Compound, System, Method, Remark, Shortest bond from adsorbate O to surface Ti [Å], min d(O–O) (adsorbate–substrate) [Å]
"atomic O adsorbed on fluorinated rutile TiO2(110), with 5.2 terminal F and 5.2 bridging F per nm²", coverage 0.87 per nm², r2SCAN+rVV10, "the surface is metastable, as it has a lower form", 1.96, 1.44